Simulation summary

r2SCAN-D4//rev-vdW-DF2 gives gaseous ZnC8H19NO in the saturated vapor over solid Zn2(C6H14NO)2(Et)2 (C6H14NO has SMILES CC([O-])CCN(C)C) (molecular crystal, space group P-1, 2 formula units per primitive cell) (remark: the same calculation in rev-vdW-DF2 missed its lab check on differences between like compounds; melting and decomposition are ignored; this method overstates metal-organics' vapor pressures, on average over tenfold; the volume may be wrong, to judge by measurements) a mole fraction at T(P$_{vap}$ = 1 Torr) of 2.8e-05.